| compound | system | theory | remark | bond length F-S [Å] | height above the adsorbate-free surface's top heavy atom [Å] |
|---|---|---|---|---|---|
| beta-Si₃N₄ (0001) (clean surface) | F atom (bonded to S; one of 5 alike) of intact adsorbed SF6, adsorbate coverage of 0.67 per nm² | r2SCAN+rVV10 | the surface is metastable, as it has a lower form; at best metastable, as a reacted form is lower | 1.55 | 2.1 |